Crystal	System	Functional	Remark	Bader charge q of the gallium atom [e]	net Bader charge of all ligands [e]	Outward shift of the Ga atom [Å]	Minimum Ga-surface bond length [Å]	Number of unbroken bonds between the Ga atom and the surface
bare β-Ga2O3(010)	top Ga atom (originally bonded to 3 O) carrying 3 Cl (the surface has 3 H on its O atoms), 1.37 nm² cell	r2SCAN+rVV10	a state may be metastable; the surface is metastable, as it has a lower form	1.80	-1.79	1.65	1.86	2